First-principles data

| formula | system | method | remark | result |
|---|---|---|---|---|
| hydroxylated α-cristobalite SiO$_2$(101) (single silanols, 4.9 OH/nm²) | Si atom (in C6H18ClSb2Si2; bonded to 3 C and Sb; one of 2 alike) of the adsorbed product of the step O-SbCl2* + Sb(SiMe3)3 → O-SbCl(Sb(SiMe3)2)* + SiMe3Cl (earlier: SbCl3 binds at O-H and loses Cl as HCl), adsorption density 0.61 nm⁻² | HSE06 ΔSCF on r²SCAN+rVV10 geometries | its lab check passed, but had no case like this; the product may have lower forms; less sure, as electrons probably drifted into a level that the hole pulls down | Si 2p3/2 core ionization energy (relative to the vacuum level of the surface with no adsorbate, calibrated using one experimental peak) 105.48 eV; Si 2p3/2 core-level shift with respect to the substrate line -3.21 eV |
| β-Si3N4(0001) with 6.0 Si-H and 6.0 NH per nm² | surface Si atom (bonded to H and 2 N, and to O of the adsorbate; 0.1 Å below the adsorbate-free surface's top heavy atom) beside reacted O3 (split into OH (with H from the slab, on Si), O (on Si) and O (on N)), adsorption density 0.67 nm⁻² | r²SCAN ΔSCF on r²SCAN+rVV10 geometries | its lab check passed, but had no case like this; other products may be lower | Si 2p3/2 core ionization energy (relative to the vacuum level of the surface with no adsorbate, calibrated using one experimental peak) 104.65 eV; Si 2p3/2 core-level shift with respect to the substrate line -0.97 eV; Si 2p3/2 CLS in the initial-state approximation, relative to the substrate peak -1.08 eV; final-state term of ΔE$_B$(Si 2p3/2) relative to the substrate peak 0.11 eV |
| Si$_{0.5}$Ge$_{0.5}$(100) passivated with OH on the Si end and H on the Ge end of every dimer, switching sides from one dimer to the next in the row | surface Si atom (bonded to Si and 2 Ge, and to C of the adsorbate; 1.5 Å below the adsorbate-free surface's top heavy atom) beside reacted AlMe3 (split into C2H7AlO (with OH from the slab, with no bond to the surface) and CH3 (on Si)), adsorption density 0.82 nm⁻² | PBEsol ΔSCF on r²SCAN+rVV10 geometries | its lab check passed, but had no case like this; one random arrangement of the alloy; other products may be lower | Si 2p3/2 core ionization energy (relative to the vacuum level of the surface with no adsorbate, calibrated using one experimental peak) 104.00 eV; Si 2p3/2 core-level shift with respect to the substrate line 0.24 eV |
| bare (010) surface of NiSi (space group Pnma, b < a and b < c) | surface Si atom (bonded to 4 Ni and Si, and to Ga of the adsorbate; 0.2 Å above the adsorbate-free surface's top heavy atom) beside intact adsorbed GaCl3, adsorption density 0.89 nm⁻² | PBEsol ΔSCF on r²SCAN+rVV10 geometries | its lab check passed, but had no case like this; the thin slab distorts; the surface is metastable, as it has a lower form; partly dissociated, with a bond stretched by over 18%; at best metastable, as a reacted form is lower | binding energy of the Si 2p3/2 photoemission line (zero at the Fermi level, calibrated using one measured line) 99.41 eV; Si 2p3/2 core-level shift with respect to the substrate line -0.36 eV |
| bare Si(111), with adatoms and rest atoms (2×2) | surface Si atom (bonded to 3 Si, and to S of the adsorbate; 0.2 Å above the adsorbate-free surface's top heavy atom) beside reacted H2S (split into SH (on Si) and H (on Si)), adsorption density 0.65 nm⁻² | r²SCAN ΔSCF on r²SCAN+rVV10 geometries | its lab check passed, but had no case like this; the real surface's full reconstruction is left out; other products may be lower | Si 2p3/2 core ionization energy (relative to the vacuum level of the surface with no adsorbate, calibrated using one experimental peak) 104.86 eV; Si 2p3/2 core-level shift with respect to the substrate line 0.78 eV; Si 2p3/2 CLS in the initial-state approximation, relative to the substrate peak 0.80 eV; final-state term of ΔE$_B$(Si 2p3/2) relative to the substrate peak -0.02 eV |